DFT results

[DFT (r2SCAN)] SiC (P63mc, no. 186), 4H polytype, in shear on (11-22) along [-1-123], other stresses relaxed: length of the most stretched Si–C bond at 34.1% shear strain = 2.015 angstrom